Calculated properties

Within r2SCAN, Cu2ZrP2 (P-3m1, #164) (uniaxial strain ε = +4.5% along [0001]) is found to have a lowest zone-center optical phonon frequency (negative if imaginary) of 107.7 cm⁻¹.
Sc2InAlN4 (Pm, #6) (biaxially strained by +1.5% in the (010) plane) was studied in r2SCAN, where its a equals 5.322 Å, its lattice parameter b equals 3.389 Å, its unit-cell parameter c equals 6.106 Å, its ρ equals 4.338 g cm⁻³, its mean distance to the closest neighbouring atom equals 2.011 Å and its minimum first-shell distance around In equals 2.171 Å.
TiRu7 (Fmm2, #42) was studied in r2SCAN+D3(BJ), where its average DOS within approximately ±0.2 eV of the Fermi level equals 0.865 states/eV per atom.
Within LDA (VWN), Ti6AlInN2 (Fm-3m) is found to have an average DOS within approximately ±0.4 eV of the Fermi level of 1.110 states/eV per atom.
Within PET-OMAD-S (machine-learned potential), MgZnO2 (P4/nmm) is found to have an average volume per atom of 9.6 Å³ per atom.
Zr2S (P6_3/mmc, #194) (uniaxial strain ε = +0.75% along [0001]) was studied in LDA, where its average volume per atom equals 19.3 Å³ per atom.
Ga5As4Sb (Cm, #8) was studied in r2SCAN, where its electron effective mass m* equals 0.04 m_0.
Within r2SCAN+rVV10, ZrSnS2Se2 (P-3m1) is found to have a lowest zone-center optical phonon frequency (negative if imaginary) of 26.62 cm⁻¹.